Task: estimate the r2SCAN result for La12Cu11Sb16 (P-4, tetragonal).
Answer: G 44 GPa and elastic modulus (E) 110 GPa

Q: What does HSE06 give for GdMgAlO4 (P2_1/c, monoclinic)?
A: The calculated smallest direct gap is 4.70 eV.

Task: estimate the r2SCAN+U result for ZnCoVO4 (Imma, orthorhombic).
Answer: mean atomic volume 10.5 Å^3/atom

Q: What does r2SCAN+rVV10 give for YGeS (P4/nmm, tetragonal)?
A: The K0 is 89 GPa.

Task: estimate the r2SCAN result for the (11-23) surface of YAg4Sn3Te8 (R-3m).
Answer: surface energy 0.32 J m-2

Task: estimate the r2SCAN result for CrSb2O6(SO4)2 (R-3, rhombohedral).
Answer: E_f -1.29 eV per atom

Q: What does r2SCAN give for MoCd7As16(211) (I222, orthorhombic) (remark: may be polar)?
A: The surface energy is 0.43 J m-2.

Task: estimate the r2SCAN+rVV10 result for FeB-type ThSi(001).
Answer: surface energy 1.35 J m-2

Q: What does r2SCAN give for KZr2N3 (I4/mmm, tetragonal)?
A: The net magnetization is 0.00 μB per atom.

Task: estimate the r2SCAN+rVV10 result for Ta3S (P4/nmm) (no spin).
Answer: mean atomic volume 17.2 Å^3/atom

Q: What does r2SCAN+U give for V_O^{0} in CoSc2O4 (P4_122, tetragonal) (O-rich)?
A: The defect formation enthalpy ΔHf is 6.33 eV.

Task: estimate the r2SCAN result for KNbTeO6 (P4_1, tetragonal).
Answer: E_f -2.04 eV per atom

When LiInTe2 (I-42d) is measured, the density is 4.87 g/cm³ (tetragonal).
Task: estimate the r2SCAN+rVV10 result for chalcopyrite LiInTe2.
Answer: ρ 4.79 g/cc, formation energy with respect to competing phases -31 meV/atom and cohesive energy 3.07 eV per atom

Task: estimate the r2SCAN result for Cs2ZnZrSe4 (Fddd, orthorhombic).
Answer: mean atomic volume 51.6 Å^3/atom

Task: estimate the r2SCAN+U result for YBiMg6O9 (P2_1/m, monoclinic).
Answer: net magnetization 0.00 μB per atom

Q: What does HSE06 give for Na4Bi3TaO12 (R-3, rhombohedral)?
A: The calculated Eg^SOC is 2.84 eV.